Ta2O5 (Cmmm), -1% uniaxial strain along [010]; DFT-PBE; lowest zone-centre optic mode frequency (negative when imaginary) -49.58 cm⁻¹